- tetragonal BaYAs [No. 139], +2% biaxial strain in the (110) plane, other dimensions held: DFT (PBE) average nearest-neighbour interatomic distance 2.976 Å, min. As–1NN distance 2.888 Å, maximum first-shell As–neighbour separation r_max 3.547 Å
- trigonal AgInAsCl [No. 156]: BLYP average volume per atom 31.3 Å³ per atom
- trigonal W₂Ti₂C₃Si [No. 164], +1.2% shear strain between [11-20] and [1-100]: r2SCAN meta-GGA average nearest-neighbour interatomic distance 2.189 Å, min. Si–1NN distance 2.574 Å, maximum first-shell Si–neighbour separation r_max 2.668 Å
- rhombohedral SrSc₂ZrO₆ [No. 155]: SevenNet-0 (machine-learned potential) average volume per atom 13.0 Å³ per atom
- trigonal Al₃P₂As [No. 156], +1.12% shear strain between [11-20] and [1-100]: DFT-LDA calculated VBM–CBM gap 1.20 eV
- cubic W₃GaN [No. 221]: LDA (VWN) average DOS within approximately ±0.2 eV of the Fermi level 0.486 states/eV per atom
- tetragonal La₂Mn₂O₃Se₂ [No. 139]: DFT (PBEsol) net spin moment 0.00 Bohr magnetons per atom
- orthorhombic MnCoNi₂ [No. 47]: DFT (PBE) average DOS within approximately ±0.4 eV of the Fermi level 1.258 states/eV per atom, maximum spin magnetic moment on a single atom 3.093 μB
- alpha-SnO, -2.4% biaxial strain in the (001) plane: PBE+D3(BJ) (remark: doubtful) energy relative to the unstrained structure 11.64 meV per atom
- PbHfO2S [Pmm2], at 12 GPa: MACE-MPA-0 (machine-learned potential) average volume per atom 16.2 Å³ per atom
- hexagonal InGaS₂ [No. 187]: r2SCAN+D3(BJ) average volume per atom 23.9 Å³ per atom
- cubic ZnFeCo₄S₈ [No. 216]: DFT (PBE) average DOS within approximately ±0.4 eV of the Fermi level 0.467 states/eV per atom, DOS spin polarization near E_F -37.38 %, maximum spin magnetic moment on a single atom 2.805 μB